Al$_{2}$VF$_{4}$ [I4/mmm, No. 139] by PBEsol (remark: doubtful) → average nearest-neighbor distance at the 9-coordinate Al site 3.076 Å
MnCo [Pm$\bar{3}$m, No. 221] by r2SCAN → D$_{calc}$ 8.245 g cm⁻³, mean nearest-neighbor separation 2.460 Å, lattice parameter a 2.841 Å, average nearest-neighbor distance at the 8-coordinate Mn site 2.460 Å
CuSrSb [P$\bar{6}$m2, No. 187], on the lattice of SrPtSb by PBEsol (remark: doubtful) → bulk resistivity at room temperature 57.0 μΩ·cm
SnCu$_{2}$SSe$_{2}$ [Cmc2$_{1}$, No. 36] by HSE06 → calculated band gap 0.49 eV
InScCs$_{2}$I$_{4}$Br$_{2}$ [P$\bar{1}$, No. 2] by AM05 → calculated smallest direct gap 1.981 eV
Cu$_{3}$Ru$_{2}$Mo$_{3}$ [P$\bar{4}$m2, No. 115] by r2SCAN+SOC → density of states within about 0.2 eV of the Fermi energy 0.754 states/eV per atom
CuSrO$_{6}$I [P312, No. 149], -0.75% uniaxial strain along [1-100] by PBEsol (remark: doubtful: two programs disagree under PBEsol) → calculated band gap 0.45 eV
MgGeP2O8 [C2/m], +1% uniaxial strain along [001] by PBEsol → average volume per atom 10.6 Å3/atom